Simulation summary

Formula, Symmetry, Case, Functional, Remark, Voronoi spin population of the atom [electrons]
4H-CSi, #186, "Mg_Si-P_Si pair, 4H polytype, charge 0, spin 1/2, on the quasi-cubic site of Si and the quasi-cubic site of Si, about C1 symmetry, nucleus: Si with 4 C at 1.85 to 1.91 Å, 1.85 Å from the atom with the most spin", PBEsol on HSE06 geometries, -, 0.008
monoclinic HfO2, -, "Se_O center, charge +3, spin 1/2, on the O site with 3 Hf at a mean 2.08 Å, about C1 symmetry, nucleus: Hf with 6 O at 2.00 to 2.30 Å and 1 Se at 2.55 Å, 2.55 Å from the atom with the most spin", PBEsol on HSE06 geometries, this charge is never the stable one, 0.005